Computed values

We ran ωB97M-V//PBE0-D3(BJ) on gaseous [FeCl2]2 (remark: spin-contaminated; a ground state's spin is unsure) and found that its energy of the nonet relative to the singlet is 6 kJ/mol.